First-principles data

CsRbHgF₆ (space group P3m1), neutral hydrogen in an interstitial position, 27 atoms/cell; r2SCAN (remark: doubtful: the cells may differ in a second way, such as a distortion that only some of them made, so their differences needn't come from the stated change); electronic density of states near the Fermi level (within about 0.4 eV) 0.465 states/eV per atom
Ag₁₂InSn₃ (space group P4/mmm), neutral silver vacancy (site 2 of 5), 32 atoms/cell; TM; electronic density of states near the Fermi level (within about 0.4 eV) 0.350 states/eV per atom
CaAu₆Zn₆ (space group P6/mmm), neutral nitrogen in an interstitial position, 39 atoms/cell; HSE12; electronic density of states near the Fermi level (within about 0.4 eV) 0.256 states/eV per atom
Y₆In₂NO (space group Fm3̄m); HISS; bulk modulus B_0 92 GPa
HfGa2-type TiAl₂, tungsten substitutional on aluminum (next to 8 Al and 4 Ti), 1 out of 16; PBEsol; electronic density of states near the Fermi level (within about 0.4 eV) 0.501 states/eV per atom
MgScNiCu (space group F4̄3m), neutral antisite magnesium on the copper sublattice, 32 atoms/cell; MGGAC; electronic density of states near the Fermi level (within about 0.4 eV) 0.632 states/eV per atom
RhAu₄, (101) film, film thickness ~10 Å, {531}-oriented with respect to the parent cubic axes, Pt in place of the outermost Au; HSE06; computed electronic band gap 0.00 eV
Li₂ThBr₆ (space group P3̄1m); MVS (remark: doubtful); m_e* 7.88 m_0
Sc₂TiNbGe₂(001) surface (space group P4̄m2), 14.6-Å-thick slab; HSE06 (remark: doubtful: it includes the strain energy of another functional's geometry); specific surface energy 1.02 J m⁻²
HfTaNbWC₄ (space group Cm); r2SCAN+SOC (remark: doubtful: it includes the strain energy of another functional's geometry); ΔH_mix relative to HfNb₂WC₄ (Cm) and HfTa₂WC₄ (Cm) -1.034 meV per atom
PbCd₂Se₃(010) surface (space group C2/c), 6.2-Å-thick slab; HSE06; specific surface energy 0.47 J m⁻²
K₂SiH₆ (space group Fm3̄m), neutral fluorine in an interstitial position, 36 atoms/cell; revTPSS; net magnetic moment of the simulation cell (spin only) 1 Bohr magnetons; max. atomic spin moment m_s 0.133 Bohr magnetons
Ca₂RuH₆(111) surface (space group Fm3̄m), 16.4-Å-thick slab; HSE12s; ionization potential (IP) 4.90 eV
Ca₂SF₂, (11-20) film, approximately 10 Å thick, indexed in the ordered unit cell, with Sr on the outermost Ca sites; HSE06; ionization potential (IP) 4.62 eV
Y₂Ag₂Sn (space group P4/mbm); PBEsol; elastic stiffness coefficient c33 105.3 GPa; elastic stiffness coefficient c44 45.35 GPa; Poisson's ratio from the Hill-averaged bulk and shear moduli 0.305; polycrystalline P-wave velocity 4.120 km/s; v_t (polycrystal) 2.184 km/s; Debye temperature from elastic wave velocities 255.8 K
GaAlTe₃ (space group Cc); PET-OMat-S (machine-learned potential) (remark: without LO-TO splitting); highest Γ-point phonon frequency 337 cm^-1
Fe₄Pd₂Pt₃ (space group Fmm2); HISS (remark: doubtful: it includes the strain energy of another functional's geometry); ΔH_mix relative to Fe₄Pd₅ (I4/mmm) and Fe₄Pt₅ (I4/mmm) -43.26 meV per atom
Co₂Pt(001) surface (space group I4₁/amd), 21.9-Å-thick slab; PBEsol; electronic density of states near the Fermi level (within about 0.2 eV) 1.201 states/eV per atom; spin polarisation in the vicinity of the Fermi level -66.27 %; max. atomic spin moment m_s 1.968 Bohr magnetons
Au₅Sb₃ (space group Pmm2), neutral antimony vacancy (site 1 of 3), Au-rich limit, 32-atom supercell; optB88-vdW (remark: doubtful: it includes the strain energy of another functional's geometry); defect formation enthalpy ΔH_f -0.84 eV
ZrIrPt₂ (space group P4/mmm), sodium substitutional on zirconium, 1 out of 8; SG4; electronic density of states near the Fermi level (within about 0.4 eV) 0.606 states/eV per atom
ordered Sr₂PtCd₃Al₂.₅Ga₁.₅ (space group Fmm2); PET-MAD-S 1.6 (machine-learned potential); V/N 22.8 Å³ per atom
Co₂Pt₂Ni₃ (space group C2/m), neutral carbon in an interstitial position, 28 atoms/cell; HSE06; net magnetic moment of the simulation cell (spin only) 30 Bohr magnetons; max. atomic spin moment m_s 2.333 Bohr magnetons
ZrTiMoPd(110) surface (space group F4̄3m), 6.8-Å-thick slab; HSE06 (remark: doubtful: it includes the strain energy of another functional's geometry); specific surface energy 2.22 J m⁻²
MgZr3Pt2PdAl2 (space group Amm2), (110) surface, 3.5 Å film; PBEsol; ionization potential (IP) 3.81 eV